Computed values

orthorhombic CaAu2Bi (Amm2) by DFT (r2SCAN) → ωp 5.46 eV, root mean square (RMS) electron velocity on the Fermi surface 8.15 ×10⁵ m/s, ρ·λ 14.1 ×10⁻¹⁶ Ω m², smallest principal plasma frequency 4.90 eV, largest intraband plasma frequency 6.02 eV, best-axis ρλ 12.1 ×10⁻¹⁶ Ω m²
cubic ScPdAuGa (F-43m) by DFT (r2SCAN) → ωp 5.82 eV, root mean square (RMS) electron velocity on the Fermi surface 6.82 ×10⁵ m/s, ρ·λ 10.3 ×10⁻¹⁶ Ω m²